Computed values

Crystal; Space group; System; Functional; Result
RhNiZn2; P4/mmm; -; PET-OMat-S (machine-learned potential); lowest optical phonon at the zone centre (negative if imaginary) 74.75 cm⁻¹
zinc-blende mercury selenide; -; (111) plane strained biaxially by -2%; PBEsol; lowest optical phonon at the zone centre (negative if imaginary) 128.2 cm⁻¹
Ga3AlAsSb3; P3m1; -3% uniaxial strain along [11-20]; PBEsol; lowest optical phonon at the zone centre (negative if imaginary) 35.35 cm⁻¹
YSc3In2N6; P2/m; -; r2SCAN; "lowest optical phonon at the zone centre (negative if imaginary) 113.9 cm⁻¹; mean lattice thermal conductivity at 300 K 9.261 W/(m K); mean lattice thermal conductivity at 300 K with a single isotope of each element 9.265 W/(m K)"
Fr2NaGaF6; Fm-3m, #225; same cell size and shape as Fr2NaInF6; PBEsol; lowest optical phonon at the zone centre (negative if imaginary) 54.85 cm⁻¹
CuInAl3GaS8; R3m; -; SevenNet-0 (machine-learned potential); lowest optical phonon at the zone centre (negative if imaginary) 74.81 cm⁻¹
SnHg2Cd2S5; Imm2, #44; -; PBEsol; lowest optical phonon at the zone centre (negative if imaginary) -38.58 cm⁻¹
AuScS2; R-3m, #166; -; LDA; lowest optical phonon at the zone centre (negative if imaginary) 70.64 cm⁻¹
NiAs-type SnCu; -; (10-10)-plane biaxial strain: +2.4%, cell clamped out of plane; r2SCAN; lowest optical phonon at the zone centre (negative if imaginary) 96.05 cm⁻¹
SrCaZnAs2; Cmc2_1, #36; -; r2SCAN; lowest optical phonon at the zone centre (negative if imaginary) 78.44 cm⁻¹
Cu3Sc3SiSe8; P-4, #81; (001) plane strained biaxially by -1.2%; PBEsol; lowest optical phonon at the zone centre (negative if imaginary) 21.96 cm⁻¹
TiAuGa; F-43m; -; WC; lowest optical phonon at the zone centre (negative if imaginary) 181.9 cm⁻¹
CoRh2Ni; I-4m2, #119; -; SevenNet-l3i5 (machine-learned potential); lowest optical phonon at the zone centre (negative if imaginary) 122.1 cm⁻¹
RuPtO4; Cmmm, #65; (001)-plane biaxial strain: +2.4%, cell clamped out of plane; PBEsol; lowest optical phonon at the zone centre (negative if imaginary) 108.7 cm⁻¹
FrKAg2Te2; P-3m1, #164; -; PET-MAD-S 1.6 (machine-learned potential); lowest optical phonon at the zone centre (negative if imaginary) 32.39 cm⁻¹
CuInAl3GaO8; R3m, #160; (0001) plane strained biaxially by -1%; HSE06; lowest optical phonon at the zone centre (negative if imaginary) 110.8 cm⁻¹